Calculated properties

## Cu3ScS3 in R-3, rhombohedral
the RPA on the volume (on PBEsol's orbitals) results
equilibrium volume V_0 within the random phase approximation (RPA): 16.29 Å^3/atom

## Na2ZnSiSe4 in I-4, tetragonal
the RPA on the volume (on PBEsol's orbitals) results
equilibrium volume V_0 within the random phase approximation (RPA): 25.30 Å^3/atom